Calculated properties

AlScO3 (Cm, No. 8), under biaxial strain of +2% in the (100) plane by GGA-PBE => strain energy per atom 5.597 meV atom⁻¹, ⟨σ∥⟩ (tension positive) 4.016 GPa